{"compound": "Na₃Ca₂BiO₆(103) slab", "space_group": "Fddd, no. 70", "system": "outermost layer O, subsurface Na₃Ca₂BiO₄, from the bulk band edges", "method": "HSE", "E_vac − E_VBM [eV]": 5.99}
{"compound": "ilmenite-type MgSnO3", "space_group": "R-3", "system": "Al on Sn's site", "method": "r²SCAN with HSE06 band edges", "remark": "further charges may be stable", "luminescence band width at 300 K for capture of an electron by the defect with charge 0 [eV]": 0.74}